Compound, System, Method, Remark, Distance d from the membrane midplane [Å], Bader charge on N [e], Magnetic moment in the PAW sphere of N [Bohr magnetons], Shortest guest–sheet N–H distance [Å], Maximum displacement of the membrane atoms [Å], Sheet distortion energy ΔE_dist [eV]
isolated N atom on free-standing 1L h-BN with a hexagonal six-atom pore whose 6 rim atoms are each bonded to one H, transition-state structure for through-plane transport, r2SCAN+rVV10, changing places with one of the sheet's atoms may be far easier, 0.16, -0.13, 1.96, 1.94, 1.12, 0.25